DFT results

r²SCAN predicts that an O atom (bonded to 2 In and 2 Zn; 2.51 Å from the defect) at an O vacancy holding two H (charge +2; as one H on metal and a hydroxyl; the missing O was bonded to 2 In and 2 Zn; nearest metals In at 1.9 Å, In at 2.1 Å, Zn at 2.4 Å, Zn at 3.1 Å and Ga at 3.6 Å) in underdense amorphous InGaZnO4 of density 5.53 g/cm³ (remark: not checked against measurements; a learned potential made the glass; without the cell's charged background, about 0.2 eV higher per unit of positive charge; with the core hole its sign may differ) has an initial-state contribution to the O 1s binding energy shift from the average over O atoms in the defect-free film of 0.38 eV and an initial-state oxygen 1s core-electron binding energy minus that of the same atom without the defect of 0.48 eV.